AgInSe2 (AISe) (space group R-3m, No. 166), Co at the Ag position, 1 in 7 | PET-OMat-S (machine-learned potential) | energy of substitution: 0.74 eV
stannite-type CdCu2GeTe4, Ga at the Cd position, 1 in 5 | DFT-PBEsol (remark: doubtful) | energy of substitution: 0.26 eV
TaMo3Ge4Si4 (space group Pm), Al substituting for Si (next to 3 Ge, 3 Mo, 2 Si and 2 Ta), 1 in 8 | PET-OMAD-S (machine-learned potential) | energy of substitution: 0.55 eV
InGa3Se2S2 (space group P-3m1), Al substituting for Ga (next to 1 Ga and 3 Se), 1 in 18 | DFT (LDA) (remark: doubtful: it includes the strain energy of another functional's geometry) | energy of substitution: -0.35 eV
HfZr3CN3 (space group P4mm), Pb substituting for Zr (next to 6 N), 1 in 12 | OFR2 (remark: doubtful: it includes the strain energy of another functional's geometry) | energy of substitution: 6.65 eV
H4Na2NiO10Se2 (space group P-1, No. 2), P at the O position (site 4 of 5), 1 in 20 | DFT-PBEsol | energy of substitution: 4.58 eV
tantalum molybdenum nitride TaMoN (space group P4/nmm, No. 129), Au at the Mo position, 1 in 8 | r2SCAN+SOC | energy of substitution: 2.22 eV
ZrFeCo4 (space group F-43m), Al substituting for Fe, 1 in 4 | DFT-PBEsol | energy of substitution: -0.99 eV